formula & space group & method & result \\
\hline
chalcopyrite MgSnSb$_2$ & - & r²SCAN & ρ 4.61 g/cc; energy above the lowest-energy combination of other phases 6 meV per atom; cohesive energy of the solid 2.73 eV atom⁻¹ \\
Ca$_2$V$_2$O$_7$ & No. 12 & r²SCAN & ρ 3.02 g/cc; energy above the lowest-energy combination of other phases -47 meV per atom; cohesive energy of the solid 6.05 eV atom⁻¹ \\
TiNbB$_4$ & No. 191 & r²SCAN & ρ 5.75 g/cc; energy above the lowest-energy combination of other phases -4 meV per atom; cohesive energy of the solid 6.91 eV atom⁻¹; N(E$_F$) 0.23 per eV per atom \\
Zr$_4$CN$_3$ & No. 221 & r²SCAN & ρ 7.07 g/cc; energy above the lowest-energy combination of other phases 5 meV per atom; cohesive energy of the solid 7.33 eV atom⁻¹; N(E$_F$) 0.29 per eV per atom \\